Simulation summary

Compound & Case & Method & Remark & Pressure derivative of the migration barrier, dE_m/dP [Å3] & dE_m/dε for in-plane biaxial strain, (111) plane (ε > 0 in tension, min. over orientations) [meV/%] & Strain derivative of the migration barrier for biaxial strain in the (111) plane (tensile positive), maximum over orientations [meV/%] & Minimum strain derivative of the migration barrier over orientations, uniaxial stress along [100] (tensile strain positive) [meV/%] & Largest (most positive) strain coefficient of the migration energy among orientations, under uniaxial tension along [100] [meV/%] \\
\hline
copper (Cu) & migration of the Co_Cu–Va_Cu pair, path: the lowest for long-range travel & RPBE & a rival form or path lies close; the same calculation in PBEsol missed its lab check & 2.5 & -29 & -21 & -59 & 24 \\